Simulation summary

At the r2SCAN level, Hf4ZnN2S in P-6m2 shows a near-Fermi-level density of states (DOS, window half-width ≈ 0.2 eV) of 0.286 states/eV per atom. At the r2SCAN+SOC level, HfRu2B2 in I4/mmm (at 4 GPa) shows a near-Fermi-level density of states (DOS, window half-width ≈ 0.2 eV) of 0.572 states/eV per atom. At the PBEsol level, Ti3N in R-3c, rhombohedral shows a near-Fermi-level density of states (DOS, window half-width ≈ 0.2 eV) of 0.788 states/eV per atom, a Hill-averaged shear modulus G_H of 85.57 GPa, a Young's modulus E in the Hill approximation of 219.3 GPa, a C11 of 281.6 GPa, a C12 of 104.5 GPa and a C13 of 110.8 GPa. According to HSE06, CaZnSn in C2/m, monoclinic has a near-Fermi-level density of states (DOS, window half-width ≈ 0.2 eV) of 0.254 states/eV per atom.